Simulation summary

| formula | space group | system | theory | median free path (heat carriers) [nm] | median speed (heat carriers) [km/s] | median lifetime (heat carriers) [ps] |
|---|---|---|---|---|---|---|
| SrSiN2 | P21/c | T/K = 600 | r²SCAN | 1.8 | 2.8 | 0.96 |